## the aqueous cleavage of the Sn-N bond of Sn(OH)3-NHSn(OH)3 (a cluster model of the oxidised surface of a nitride of Sn) by HF with H3O⁺, 3 further explicit waters, etchant at 1 mol/L, its parts already together, a path on which the metal first binds the new group
ωB97M-V/SMD//B3LYP-D4 results
remark: this method missed its lab check; the change with temperature is unreliable; the metal has fewer neighbors than in many solids, so may react far more easily than its film; the metal may hold too few waters; ωB97M-V's barriers on metals are below measured ones; forms with a further bridge, which can be much lower, were left out
Gibbs energy barrier at 80 °C (largest rise from the reactants or any minimum reached first): 82.1 kJ/mol
log10 of the Eyring rate per bond in s⁻¹ (80 °C, 1 mol/L of preassociated etchant): 0.7